Calculated properties

At the r²SCAN level, L12 MnPt<sub>3</sub> in Pm-3m (under biaxial strain of -1.6% in the (110) plane) shows a net magnetization of 1.15 Bohr magnetons per atom. In experiments on unstrained MnPt3 (Cu3Au type, Pm-3m), the saturation moment per atom is 1.03 μB (77 K). At the r²SCAN level, ordered In<sub>0.2</sub>Ga<sub>0.2</sub>Al<sub>0.6</sub>P in Imm2 (under biaxial strain of -0.5% in the (001) plane) shows a cell length a of 3.908 Å, a b-axis lattice constant of 3.908 Å, a c-axis length of 27.95 Å, a mass per unit volume of 3.271 g/cm³, a mean nearest-neighbour (NN) spacing of 2.386 Å and a minimum first-shell coordination distance d<sub>min</sub> of P of 2.365 Å. According to PET-MAD-S 1.6 (machine-learned potential), CaZnIn<sub>5</sub> in P4/mmm has a C44 of 2.46 GPa, a Hill-averaged Poisson ratio of 0.432, a polycrystalline longitudinal sound velocity of 2.728 km/s, a transverse wave speed c<sub>T</sub> in a polycrystalline solid of 0.943 km/s and a θ<sub>D</sub> from the mean sound velocity of 109.8 K. According to LDA (VWN), AgPtCuAl in Pmmm has a density of electronic states g(E) within roughly 0.2 eV on either side of the Fermi level of 0.369 states/eV per atom and a mean Fermi velocity ⟨v<sub>F</sub>⟩ of 7.104 10⁵ m/s. According to PET-OMAD-S (machine-learned potential), Ti2WAl3 in Cmmm has an E<sub>f</sub> of -0.28 eV per atom. According to LDA, Fe<sub>6</sub>Co<sub>4</sub>MnNi in C2/m has a theoretical electronic band gap of 0.00 eV. According to r²SCAN, CaPdCuGe2 in I-4m2 has a density of electronic states g(E) within roughly 0.2 eV on either side of the Fermi level of 0.431 states/eV per atom, an isotropically averaged Drude plasma energy of 5.712 eV, an intraband plasma energy for polarisation parallel to the basal plane of 5.284 eV, a Drude plasma energy ħω_p along the c axis of 6.483 eV, a direction-averaged resistivity scaling figure of merit (ρ<sub>0λ</sub>) of 11.61 10⁻¹⁶ Ω m² and a basal-plane ρλ of 12.62 10⁻¹⁶ Ω m². At the PBEsol level, ordered ZnSiP<sub>0.5</sub>Sb<sub>1.5</sub> in C2 shows an E<sub>f</sub> of -0.01 eV per atom. According to PET-MAD-S 1.6 (machine-learned potential), In<sub>6</sub>AsP<sub>2</sub>Sb<sub>3</sub> in C2/m has an E<sub>f</sub> of -0.07 eV per atom. According to PBEsol, In<sub>6</sub>PSb<sub>5</sub> in C222 has an incompressibility of 46 GPa. According to HSE06, CaO (uniaxial ε_[110] = +1.6%, ε<sub>⊥</sub> = 0) has a theoretical lowest direct bandgap of 5.690 eV. Measurements on unstrained CaO (NaCl structure, Fm-3m) find a smallest direct gap of 6.88 eV (2 K, at X). According to N12, TaNb<sub>2</sub>Ru<sub>3</sub>Ni<sub>3</sub>Cu<sub>3</sub> in P-1 has an E<sub>f</sub> of -0.17 eV per atom. According to rev-vdW-DF2, CaIn<sub>2</sub>TiO<sub>6</sub> in R3 (at p = 9 GPa) has a theoretical electronic band gap of 3.03 eV. According to r²SCAN+SOC, Ti5Mo4Al in P4/mmm has a volume per atom of 15.9 Å³/atom. According to WC, Rb in I4/mmm (remark: doubtful: it includes the strain energy of another functional's geometry) has an energy relative to bcc of 0.040 meV atom⁻¹. At the DD-RSH-CAM level, MgZrTeO<sub>6</sub> in P312 (under biaxial strain of +1% in the (11-20) plane) shows a theoretical electronic band gap of 5.98 eV.